Compound & System & Functional & Remark & Change in initial-state In 3d binding energy caused by the defect at one atom 3.8 Å from its centre [eV] & Change in initial-state In 3d binding energy caused by the defect at one atom 3.9 Å from its centre [eV] & Change in initial-state O 1s binding energy caused by the defect at one atom 4.9 Å from its centre [eV] & Change in initial-state O 1s binding energy caused by the defect at one atom 5.0 Å from its centre [eV] \\
\hline
a-Al2O3 on bixbyite-type In2O3(001) & Hf on In's site with added H (charge +2; 3.6 Å into the bixbyite In2O3 from the interface; nearest its centre are H at 1.5 Å, Hf at 1.5 Å and O at 1.8 Å) in a stack & PBEsol on HSE06 geometries & atoms' shifts narrowly missed their lab check; one small model of the interface & 0.58 & 0.66 & 0.57 & 0.71 \\